When Hf2Ag3B3 (space group C2/c, monoclinic) is calculated with r2SCAN, the net spin moment is 0.00 μB/atom.
In experiments on LaAl2 (Fd-3m), the band gap is 0 eV (a metal, no gap). We ran r2SCAN on LaAl2 (space group I41/amd, tetragonal) and found that its theoretical energy gap is 0.00 eV.
We ran r2SCAN+U on CaMnO(SeO3) (space group P212121, orthorhombic) and found that its formation energy is -2.00 eV/atom.
When Mn2F7 (space group Cmmm) is calculated with r2SCAN+U, the density ρ is 3.55 g/cm3 and the ΔE vs. competing phases is 12 meV/atom.
In the lab, Ca3(O3)(SeO3)3 (tetragonal, I41/a) shows a density of 3.93 g/cm³. When Ca3(O3)(SeO3)3 (space group P1, triclinic) is calculated with r2SCAN, the density ρ is 3.25 g/cm3 and the cohesive energy is 4.22 eV/atom.
We ran r2SCAN+U on LiFeP2O7 (space group P21, monoclinic) and found that its shear elastic modulus is 47 GPa and its elastic modulus (E) is 115 GPa.
When Au3AsSe4 (space group I-42m) is calculated with r2SCAN+D4, the theoretical energy gap is 0.00 eV.
We ran r2SCAN on Pa2GeS (space group I41/amd, tetragonal) and found that its volume is 22.9 Å³/atom.
We ran r2SCAN on MgZnAlNbO6 (space group R3) and found that its compression modulus is 207 GPa.
We ran PBEsol+DMFT at 600 K with a fixed double counting, paramagnetic on MnFeB2 (space group Amm2, orthorhombic) (double counting: fixed, bands: pbesol, kelvin: 600) and found that its DMFT spectral gap in the paramagnetic state is 0.0 eV, its long-time local moment from DMFT is 1.55 μ_B and its DMFT local moment μ_loc (instantaneous) is 2.38 μ_B.
We ran r2SCAN on CaB2O4-I and found that its compression modulus is 84 GPa.
We ran PBEsol+DMFT at 600 K on Rh3V2O10 (space group P42/mnm, tetragonal) (double counting: following, bands: pbesol, kelvin: 600) and found that its magnetic-ion share of the DMFT DOS at the gap edge where that share is smaller (0 if gapless or if a wide band sets the gap) is 0.00 % and its quasi-particle weight from dynamical mean-field theory is 0.00.
We ran r2SCAN+rVV10 on Tl4SnS3 (space group Pna21) and found that its formation energy is -0.45 eV/atom.
When MoFe3Au3ZnSn (space group Immm, orthorhombic) is calculated with r2SCAN, the volume is 16.0 Å³/atom.
We ran PBEsol on MgSc2S4 (space group C2/m, monoclinic) and found that its compression modulus is 84 GPa.
We ran r2SCAN+rVV10 on InC2 (space group P21/m, monoclinic) and found that its density ρ is 5.25 g/cm3, its ΔE vs. competing phases is 16 meV/atom, its cohesive energy is 6.01 eV/atom and its DOS at the Fermi level is 0.17 per eV per atom.